| Compound | Symmetry | Case | Theory | Remark | Result |
|---|---|---|---|---|---|
| VAs | P63/mmc | - | DFT-PBEsol | - | volume 15 Å³/atom |
| rock-salt TiN | Fm-3m | (001) surface, 14.9 Å film | DFT-PBEsol | doubtful: it includes the strain energy of another functional's geometry | surface energy 1.5 J/m2 |
| ordered Ge0.5Si0.5O2 | No. 65 | (100)-oriented surface, 12.3 Å film | PW91 | - | electron affinity 5.5 eV |
| vacancy-ordered double perovskite Cs2PbCl6 | Fm-3m | (111) surface, 18.8 Å film | PBE0@PBE | - | calculated smallest direct gap 3.357 eV |